Within r²SCAN + spin-orbit coupling + Boltzmann transport with a constant mean free path, NaCl-type tin arsenide (r2SCAN lattice parameters and atomic positions) (remark: not checked against measurements) is found to have a transverse orbital magnetoresistance Δρ/ρ at Bλ = 100 T nm (averaged over three axes) of 0.24 %, a transverse orbital magnetoresistance Δρ/ρ at Bλ = 1000 T nm (averaged over three axes) of 9.0 %, an orbital LMR at B × MFP = 100 T nm (mean of three axes) of 0.059 % and an orbital LMR at B × MFP = 1000 T nm (mean of three axes) of 3.4 %.
hexagonal niobium disilicide (r2SCAN lattice parameters and atomic positions) was studied in r²SCAN + Boltzmann transport with a constant mean free path (remark: not checked against measurements), where its transverse orbital magnetoresistance Δρ/ρ at Bλ = 100 T nm (averaged over three axes) equals 0.59 %, its transverse orbital magnetoresistance Δρ/ρ at Bλ = 1000 T nm (averaged over three axes) equals 26 %, its orbital LMR at B × MFP = 100 T nm (mean of three axes) equals 0.46 % and its orbital LMR at B × MFP = 1000 T nm (mean of three axes) equals 19 %.
hexagonal Ir6Sn5B2 (space group #189) (r2SCAN lattice parameters and atomic positions) was studied in LAK + Boltzmann transport with a constant mean free path (remark: not checked against measurements), where its transverse orbital magnetoresistance Δρ/ρ at Bλ = 100 T nm (averaged over three axes) equals 3.6 %, its transverse orbital magnetoresistance Δρ/ρ at Bλ = 1000 T nm (averaged over three axes) equals 99 %, its orbital LMR at B × MFP = 100 T nm (mean of three axes) equals 2.1 % and its orbital LMR at B × MFP = 1000 T nm (mean of three axes) equals 33 %.
Within HSE06 + Boltzmann transport with a constant mean free path, D022 TaGa3 (r2SCAN lattice parameters and atomic positions) (remark: not checked against measurements) is found to have a transverse orbital magnetoresistance Δρ/ρ at Bλ = 100 T nm (averaged over three axes) of 3.2 %, a transverse orbital magnetoresistance Δρ/ρ at Bλ = 1000 T nm (averaged over three axes) of 79 %, an orbital LMR at B × MFP = 100 T nm (mean of three axes) of 0.78 % and an orbital LMR at B × MFP = 1000 T nm (mean of three axes) of 7.0 %.
TaBe3 (space group R-3m) (r2SCAN structure) was studied in PBEsol + Boltzmann transport with a constant mean free path (remark: not checked against measurements), where its transverse orbital magnetoresistance Δρ/ρ at Bλ = 100 T nm (averaged over three axes) equals 1.8 %, its transverse orbital magnetoresistance Δρ/ρ at Bλ = 1000 T nm (averaged over three axes) equals 51 %, its orbital LMR at B × MFP = 100 T nm (mean of three axes) equals 1.0 % and its orbital LMR at B × MFP = 1000 T nm (mean of three axes) equals 26 %.
Within LAK + Boltzmann transport with a constant mean free path, Chevrel phase LiMo6Se8 (r2SCAN lattice parameters and atomic positions) (remark: not checked against measurements) is found to have a transverse orbital magnetoresistance Δρ/ρ at Bλ = 100 T nm (averaged over three axes) of 1.4 %, a transverse orbital magnetoresistance Δρ/ρ at Bλ = 1000 T nm (averaged over three axes) of 46 %, an orbital LMR at B × MFP = 100 T nm (mean of three axes) of 0.80 % and an orbital LMR at B × MFP = 1000 T nm (mean of three axes) of 20 %.
Within LAK + Boltzmann transport with a constant mean free path, tetragonal Pt2CuIn (space group #123) (r2SCAN lattice parameters and atomic positions) (remark: not checked against measurements) is found to have a transverse orbital magnetoresistance Δρ/ρ at Bλ = 100 T nm (averaged over three axes) of 2.1 %, a transverse orbital magnetoresistance Δρ/ρ at Bλ = 1000 T nm (averaged over three axes) of 56 %, an orbital LMR at B × MFP = 100 T nm (mean of three axes) of 0.92 % and an orbital LMR at B × MFP = 1000 T nm (mean of three axes) of 20 %.
Within LAK + Boltzmann transport with a constant mean free path, tetragonal KRh2P2 (space group #139) (r2SCAN lattice parameters and atomic positions) (remark: not checked against measurements) is found to have a transverse orbital magnetoresistance Δρ/ρ at Bλ = 100 T nm (averaged over three axes) of 0.61 %, a transverse orbital magnetoresistance Δρ/ρ at Bλ = 1000 T nm (averaged over three axes) of 27 %, an orbital LMR at B × MFP = 100 T nm (mean of three axes) of 0.35 % and an orbital LMR at B × MFP = 1000 T nm (mean of three axes) of 15 %.
Within PBEsol + Boltzmann transport with a constant mean free path, monoclinic Rh2Ga9 (space group #7) (r²SCAN meta-GGA geometry, axes labelled c, a, b from longest to shortest) (remark: not checked against measurements) is found to have a transverse orbital magnetoresistance Δρ/ρ at Bλ = 100 T nm (averaged over three axes) of 3.6 %, a transverse orbital magnetoresistance Δρ/ρ at Bλ = 1000 T nm (averaged over three axes) of 73 %, an orbital LMR at B × MFP = 100 T nm (mean of three axes) of 1.6 % and an orbital LMR at B × MFP = 1000 T nm (mean of three axes) of 27 %.
rhombohedral Li3Ga2 (space group #166) (r2SCAN lattice parameters and atomic positions) was studied in r²SCAN + spin-orbit coupling + Boltzmann transport with a constant mean free path (remark: not checked against measurements), where its transverse orbital magnetoresistance Δρ/ρ at Bλ = 100 T nm (averaged over three axes) equals 0.73 %, its transverse orbital magnetoresistance Δρ/ρ at Bλ = 1000 T nm (averaged over three axes) equals 18 %, its orbital LMR at B × MFP = 100 T nm (mean of three axes) equals 0.28 % and its orbital LMR at B × MFP = 1000 T nm (mean of three axes) equals 13 %.
Within PBEsol + Boltzmann transport with a constant mean free path, C15 HfMo2 (r2SCAN lattice parameters and atomic positions) (remark: not checked against measurements) is found to have a transverse orbital magnetoresistance Δρ/ρ at Bλ = 100 T nm (averaged over three axes) of 0.52 %, a transverse orbital magnetoresistance Δρ/ρ at Bλ = 1000 T nm (averaged over three axes) of 23 %, an orbital LMR at B × MFP = 100 T nm (mean of three axes) of 0.12 % and an orbital LMR at B × MFP = 1000 T nm (mean of three axes) of 4.0 %.
tetragonal SrRh2P2 (space group #139) (r2SCAN lattice parameters and atomic positions) was studied in r²SCAN + spin-orbit coupling + Boltzmann transport with a constant mean free path (remark: not checked against measurements), where its transverse orbital magnetoresistance Δρ/ρ at Bλ = 100 T nm (averaged over three axes) equals 0.73 %, its transverse orbital magnetoresistance Δρ/ρ at Bλ = 1000 T nm (averaged over three axes) equals 32 %, its orbital LMR at B × MFP = 100 T nm (mean of three axes) equals 0.23 % and its orbital LMR at B × MFP = 1000 T nm (mean of three axes) equals 8.4 %.